Simulation summary

We ran ωB97M-V/SMD//B3LYP-D4 on Si-O bond breaking by OH⁻(aq) in SiO$_{2}$ modeled as a SiF$_{3}$-OSi(OH)$_{3}$ cluster (explicit solvation by 2 further H2O, 1 mol dm⁻³ etchant, by an associative mechanism) (remark: this method missed its lab check; in ωB97M-V/SMD it lies below a neighboring minimum, so is no barrier from that side) and found that its Gibbs free energy of TS2 (Si–O bond formation) relative to the separated reactants at 25 °C is -67.2 kJ/mol. When the aqueous equilibrium [Ge(H2O)4]²⁺ + F⁻ ⇌ [GeF(H2O)2]⁺ + 2 H2O is calculated with r2SCAN-D4/SMD//B3LYP-D4 with 12 explicit outer waters (remark: the same calculation in ωB97M-V/SMD missed its lab check; the method's mean absolute error on like measurements is 2.9 log units), the log stability constant (log₁₀ K) at 25 °C is 8.7. We ran r2SCAN with semicore states on an O atom (bonded to 3 Ga at 1.85 to 1.96 Å) in amorphous Ga-Zn-O with Ga:Zn = 5:1 (defect-free, melt-quenched sample 3) (remark: such values missed their lab check; a learned potential made the glass) and found that its C_Q(¹⁷O) is 6.19 MHz. When a single Bi adatom on Rh(110) is calculated with transition-state theory on RPBE with PBEsol's prefactor (remark: the same calculation in r2SCAN+rVV10 missed its lab check on barriers), the site-to-site jump frequency per path along the easiest direction at 25 °C is 13000 s⁻¹, the site-to-site jump frequency per path along the easiest direction at 100 °C is 530000 s⁻¹, the site-to-site jump frequency per path along the easiest direction at 250 °C is 3.5e+07 s⁻¹ and the site-to-site jump frequency per path along the easiest direction at 400 °C is 3.6e+08 s⁻¹. When the aqueous reduction reaction [TiCl(OH)$_{4}$]⁻ + H$_{2}$O + H⁺ + e⁻ ⟶ [TiCl(OH)$_{3}$(H$_{2}$O)$_{2}$]⁻ is calculated with LC-ωPBE-D3(BJ)/SMD//B3LYP-D4 with no outer waters (remark: the same calculation in ωB97M-V/SMD missed its lab check; the method's mean absolute error on like measurements is 0.44 V), the standard electrode potential vs SHE is -0.52 V. When the gas-phase ion-pair formation e⁻ + Se(SMe)2 → Se(SMe)⁻ + SMe⁺ (rearranged) + e⁻ is calculated with ωB97M-V//ωB97X-D3(BJ) (remark: not checked against measurements), the thermochemical onset at 0 K is 8.15 eV. We ran DFT-HSE06 on Hf on Si's site next to Hf on Si's site in α-quartz SiO2 (P3221) (charge +1, spin 1/2, about C1 symmetry, nucleus: Si with 4 O at 1.61 Å, 4.22 Å from the atom with the most spin) and found that its spin density integrated over the atom's Voronoi cell is 0.000 electrons. When a shorted capacitor of polar (Pca21) ZrO2 (001) between Ti-ended TiC(111) electrodes (8 cation planes thick, rock-salt TiC strained to fit the film, abrupt single-domain model, polarization counted from cubic fluorite, at the interface that the polarization points away from) is calculated with r2SCAN+rVV10 (remark: not checked against measurements; the film became distorted at an interface), the height of the first electrode layer above the film's outermost cations is 2.95 angstrom, the buckling of the first electrode layer is 0.07 angstrom, the QTAIM charge per unit area on the closer half of the electrode is 5.97 e/nm², the average atoms-in-molecules (AIM) charge q(O) of the film's outermost oxygen is -1.39 e and the Δz$_{max}$ of the film's O beyond its outermost cations is 1.76 angstrom. When the reaction Zr-O + NH3 → Zr-NH2 + H-O of one molecule with one Zr-O bond in a-Zr$_{2}$Al$_{2}$O$_{7}$ (bond with min. E$_{TS}$ among those tested) is calculated with rev-vdW-DF2 on r2SCAN+rVV10 geometries (remark: barely checked against measurements; a learned potential made the glass; probably about 0.2 eV too low, to judge by coupled cluster on molecules; the search is unsure in glasses with a metal; the attacked bond doesn't fully break), the barrier height from the molecule's lowest-energy configuration adjacent to the bond is 1.27 eV. We ran DFT-r2SCAN on the Te$_{Si}$-O$_{i}$ associate in silicon (Si) (N↑ − N↓ equivalent to 0 μB at q = +2 and 1 μB at q = +1) (remark: such barriers missed their lab check, and real ones can be far lower) and found that its Marcus barrier height for electron trapping at the defect with charge +2 is 0.85 eV, its ΔE$_{b}$ for hole capture, q = +1 (classical, from potential energy curves along the configuration coordinate) is 1.23 eV and its Marcus activation energy for hole capture by the defect in charge state +1 is 1.44 eV. We ran r2SCAN ΔSCF on HSE06 geometries on an As atom (bonded to 1 O at 1.79 Å, 1 Ga at 2.56 Å and 1 In at 2.70 Å; bonded to the added O; 0.9 Å into the In0.5Ga0.5As from the interface) at an As dangling bond (backed by one As, one Ga and one In) with O in place of the As (charge 0; 1.5 Å into the In0.5Ga0.5As from the interface) in a stack of Al$_{2}$O$_{3}$/As-terminated In$_{0.5}$Ga$_{0.5}$As(001) (remark: atoms' shifts narrowly missed their lab check; one small model of the interface; the alloy is an ordered stand-in) and found that its E$_{B}$(As 3d) − ⟨E$_{B}$⟩(As 3d inside defect-free In$_{0.5}$Ga$_{0.5}$As) is 0.42 eV. We ran RPBE//rev-vdW-DF2 on CFO(ads) → CF(ads) + O(ads) on the Ir(100) surface and found that its activation barrier relative to the adsorbed reactant is 0.94 eV. We ran DFT-HSE06 on H interstitial close to the Si(111)/Si$_{3}$N$_{4}$ interface (5.4 Å into amorphous Si$_{3}$N$_{4}$ from interface 1, bonded to 1 N at charge +1 and to 1 Si at charge -1, E$_{F}$ at the Si VBM, H$_{2}$ molecule reference) (remark: one site in one model; its depth differs with its charge; not checked against measurements) and found that its E$_{f}$ (q = -1) is 1.98 eV. We ran optB88-vdW//rev-vdW-DF2 on SiH$_{2}$F(ads) → SiHF(ads) + H(ads) on the Pt(111) surface (remark: the same calculation in rev-vdW-DF2 missed its lab check; the saddle is mainly another motion than the bond's breaking) and found that its activation barrier relative to the adsorbed reactant is 0.04 eV. We ran DFT-HSE06 on the La$_{Hf}$-N$_{O}$ associate in hafnium silicate (HfSiO$_{4}$) (I4$_{1}$/amd, No. 141) (ground-state structure at each charge state q) (remark: the supercell may bias an open shell's anisotropy; not checked against measurements) and found that its formation energy change ΔE$_{form}$ of the defect in charge state 0 for a -1.5% hydrostatic change in cell volume is 440 meV, its formation energy change ΔE$_{form}$ of the defect in charge state 0 for a +1.5% hydrostatic change in cell volume is -429 meV, its ΔE$_{form}$ (-2% biaxial strain, (001) plane, q = 0) is 864 meV, its ΔE$_{form}$ (+2% biaxial strain, (001) plane, q = 0) is -761 meV, its E$_{form}$(ε = -1%) − E$_{form}$(ε = 0), uniaxial σ ∥ [100], q = 0, lowest-energy orientation is 169 meV and its E$_{form}$(ε = +1%) − E$_{form}$(ε = 0), uniaxial σ ∥ [100], q = 0, lowest-energy orientation is -220 meV. When the aqueous cleavage of the Si-Si bond of Si(SiH3)2F-SiH3 (a cluster model of silicon) by OH⁻ with N(CH3)4⁺ (3 further explicit waters, etchant at 1 mol/L, its parts already together, associative path) is calculated with ωB97M-V/SMD//B3LYP-D4 (remark: this method missed its lab check; a structure keeps a stray imaginary mode), the electronic energy ΔE of transition state 1 (hydrogen transfer and Si–O bond formation) referenced to the free reactants is -45.9 kJ/mol.